* non-crystalline InGaZnO$_4$, Zn atom (with a share of the trapped electrons; neighbours O at 2.01 and 2.12 Å; nearest metal Zn at 2.44 Å; 1.78 Å from the defect) at an O vacancy (charge 0; the missing O was bonded to 1 Ga and 2 Zn; nearest metals Zn at 1.8 Å, Zn at 2.4 Å, Ga at 3.5 Å, Zn at 3.6 Å and Zn at 3.6 Å): r2SCAN meta-GGA (remark: a learned potential made the glass; it may ionize in a larger cell; includes a lasting rearrangement of the glass) n$_s$(defect) − n$_s$(no defect) within the same atom's sphere 0.20